Computed values

Formula	Symmetry	Method	Remark	Energy of mixing from Si2N2O and Si2As2O in the Cmc21 structure [meV/atom]
Si4As3NO2	P1, no. 1	HSE06 hybrid DFT	doubtful: the cell and its end members may not have kept one structure	115.5